{"formula": "Ba2SrHfTi2O9", "sg": "Cmmm", "case": "+2% biaxial strain in the (001) plane, other dimensions held", "xc": "DFT (PBE)", "strain energy per atom [meV per atom]": 11.53, "mean in-plane stress (negative in compression) [GPa]": 6.856}